Computed values

Task: estimate the r2SCAN+rVV10 result for ZrGeSe₃S (space group Cmc2₁) (absolute temperature 300 K).
Answer: median speed (heat carriers along the worst direction) 1.2 km/s and median lifetime (heat carriers along the worst direction) 81 ps

Task: estimate the r2SCAN+rVV10 result for SrSnSe₃ (space group Pnma) (absolute temperature 300 K).
Answer: median speed (heat carriers along the worst direction) 1.6 km/s and median lifetime (heat carriers along the worst direction) 11 ps

Task: estimate the r2SCAN result for CaGeSeO₆ (space group P312) (absolute temperature 600 K).
Answer: median speed (heat carriers along the best direction) 3.1 km/s and median lifetime (heat carriers along the best direction) 4.1 ps

Task: estimate the r2SCAN result for Li₂TaNbO₄ (space group P6̄m2) (absolute temperature 600 K).
Answer: median speed (heat carriers along the worst direction) 3.0 km/s and median lifetime (heat carriers along the worst direction) 14 ps

Task: estimate the r2SCAN result for Y₂PdO₄ (space group Pbca) (absolute temperature 300 K).
Answer: median speed (heat carriers along the best direction) 2.4 km/s and median lifetime (heat carriers along the best direction) 6.9 ps

Task: estimate the r2SCAN+rVV10 result for In₃AsTe₃ (space group Cm) (absolute temperature 300 K).
Answer: median speed (heat carriers along the worst direction) 0.84 km/s and median lifetime (heat carriers along the worst direction) 24 ps

Q: What does r2SCAN+U give for BaMn(PO₄)₂ (space group P3̄) (absolute temperature 600 K)?
A: The median speed (heat carriers along the worst direction) is 2.4 km/s and the median lifetime (heat carriers along the worst direction) is 4.5 ps.

Q: What does r2SCAN+rVV10 give for CrSbSe4 (space group C2/m) (at 600 K)?
A: The median speed (heat carriers along the worst direction) is 1.3 km/s and the median lifetime (heat carriers along the worst direction) is 31 ps.

Q: What does r2SCAN give for KAu(IO₃)₄ (space group P1) (absolute temperature 300 K)?
A: The median speed (heat carriers along the best direction) is 1.5 km/s and the median lifetime (heat carriers along the best direction) is 5.7 ps.

Task: estimate the r2SCAN result for Ti₂S (space group Pnnm) (absolute temperature 300 K).
Answer: median speed (heat carriers along the worst direction) 2.7 km/s and median lifetime (heat carriers along the worst direction) 11 ps

Task: estimate the r2SCAN result for CaInAlS₄ (space group Cmcm) (absolute temperature 600 K).
Answer: median speed (heat carriers along the best direction) 2.3 km/s and median lifetime (heat carriers along the best direction) 5.1 ps

Q: What does r2SCAN give for CaGeIrO₆ (space group P3̄1c) (absolute temperature 300 K)?
A: The median speed (heat carriers along the worst direction) is 1.8 km/s and the median lifetime (heat carriers along the worst direction) is 17 ps.

Q: What does r2SCAN+rVV10 give for Ba₂Ca₂Sb₂O (space group I4/mmm) (absolute temperature 300 K)?
A: The median speed (heat carriers along the best direction) is 1.8 km/s and the median lifetime (heat carriers along the best direction) is 12 ps.

Q: What does r2SCAN give for MgSn(PO₄)₂ (space group C2/m) (absolute temperature 300 K)?
A: The median speed (heat carriers along the best direction) is 2.7 km/s and the median lifetime (heat carriers along the best direction) is 6.3 ps.

Task: estimate the r2SCAN+U result for BaNi₃FeO₈ (space group C2/m) (absolute temperature 600 K).
Answer: median speed (heat carriers along the best direction) 3.2 km/s and median lifetime (heat carriers along the best direction) 2.2 ps

Task: estimate the r2SCAN result for AlVMoO₇ (space group Pnma) (absolute temperature 300 K).
Answer: median speed (heat carriers along the best direction) 3.2 km/s and median lifetime (heat carriers along the best direction) 2.1 ps